Computed values

Formula  Case  Method  Remark  Result
amorphous HfO2 with a surface F density of 6.7 nm⁻²  MoOCl4 adsorbed, 1.19 nm² cell, gas at 10 Pa  transition-state theory on r²SCAN+rVV10  not checked against measurements; one patch of a glass that a learned potential made; the slab has a lower form  log10 of the equilibrium fractional coverage by the intact molecule, ignoring reactions (250 °C) 0.0
a-SiO2 (4.1 OH/nm²)  tricarbonyl(trimethylenemethane)ruthenium adsorbed on a full inhibitor layer of (dimethylamino)dimethyl(3,3,3-trifluoropropyl)silane (bound by SiMe2(C2H4CF3)(NMe2) + H* → SiC5H10F3* + C2H7N; 2.1 per nm²), 1.45 nm² cell, gas at 10 Pa  transition-state theory on HSE06-D3(BJ)//r²SCAN+rVV10  not checked against measurements; one patch of a glass that a learned potential made; the slab has a lower form; with estimated vibrations  log10 of the equilibrium fractional coverage by the intact molecule, ignoring reactions (250 °C) -9.0
bare tungsten(110)  MoCl5 adsorbed on a full inhibitor layer of imidazole (bound by imidazole → C3H3N2* + ½ H2; 6.1 per nm²), less one molecule per cell,, 1.48 nm² cell, gas at 10 Pa  transition-state theory on optB88-vdW//r²SCAN+rVV10  not checked against measurements; each molecule is taken to wait as the bound ion; the adsorbed precursor is ionized, so this holds only at about one per cell; the inhibitors move aside, over an unknown barrier; with estimated vibrations  log10 of the equilibrium fractional coverage by the intact molecule, ignoring reactions (400 °C) 0.0
bare molybdenum(110)  MoCl5 adsorbed on a full inhibitor layer of (dimethylamino)dimethyl(3,3,3-trifluoropropyl)silane (bound by SiMe2(C2H4CF3)(NMe2) → SiC7H15NF3* + ½ H2; 2.0 per nm²), less one molecule per cell,, 1.54 nm² cell, gas at 10 Pa  transition-state theory on r²SCAN+rVV10  not checked against measurements; with estimated vibrations  log10 of the equilibrium fractional coverage by the intact molecule, ignoring reactions (400 °C) 0.0
bare Ru(0001)  bis(ethylcyclopentadienyl)ruthenium adsorbed on a full inhibitor layer of 1-hexene (bound by BuCHCH2 → C6H11* + ½ H2; 4.4 per nm²), less one molecule per cell,, 1.57 nm² cell, gas at 10 Pa  transition-state theory on optB88-vdW//r²SCAN+rVV10  not checked against measurements; with estimated vibrations  log10 of the equilibrium fractional coverage by the intact molecule, ignoring reactions (250 °C) -2.8
bare copper(111)  bis(cyclopentadienyl)dimethylhafnium adsorbed on a full inhibitor layer of pyridine (bound by pyridine → C5H4N* + ½ H2; 4.7 per nm²), less one molecule per cell,, 1.48 nm² cell, gas at 10 Pa  transition-state theory on r²SCAN+rVV10  not checked against measurements; with estimated vibrations  log10 of the equilibrium fractional coverage by the intact molecule, ignoring reactions (250 °C) -7.8
amorphous Si3N4 with 4.3 NH2 and 4.3 NH per nm²  bis(ethylcyclopentadienyl)ruthenium adsorbed on a full inhibitor layer of (3-aminopropyl)triethoxysilane (bound by APTES → SiC9H22NO3* + H*; 1.7 per nm²), 1.16 nm² cell, gas at 10 Pa  transition-state theory on optB88-vdW//r²SCAN+rVV10  not checked against measurements; one patch of a glass that a learned potential made; the reference layer relaxed to a lower form; the slab has a lower form; with estimated vibrations  log10 of the equilibrium fractional coverage by the intact molecule, ignoring reactions (250 °C) -3.8
TiN(111) capped by 1 ML O in the next-layer N positions, with one in three O bearing H  (1-ethyl-1,4-cyclohexadiene)(ethylbenzene)ruthenium adsorbed, 0.93 nm² cell, gas at 10 Pa  transition-state theory on optB88-vdW//r²SCAN+rVV10  not checked against measurements; crowded by its periodic images  log10 of the equilibrium fractional coverage by the intact molecule, ignoring reactions (250 °C) -0.3